Computed values

* a free-standing (101) film of 6 cation layers cut from anatase (I41/amd) TiO2, 2×1 cell, bare, doped with 1 Ta for Ti and 1 N for O per 39 Å² cell, dopants in the outermost cation layer: r2SCAN on r2SCAN+rVV10 geometries (remark: not checked against measurements) solution energy (taking up monoclinic TaON and giving off rutile TiO2) 0.183 eV per Ta, change on doping in the vacuum-level step (face near the dopants minus far face) -0.08 eV